Formula & Case & Theory & Theoretical Γ-point energy gap E$_g$ in a supercell with 122 sheet atoms [eV] \\
\hline
lone CO molecule on free-standing 2D h-BN with an 16-atom vacancy of four rings in a pyrene arrangement, the pore rim of 10 atoms each carrying one H & the relaxed defect's two sides differ, and one is called the upper, in its physisorption well on the upper side & HSE06-D3(BJ) on r2SCAN+rVV10 geometries & 4.77 \\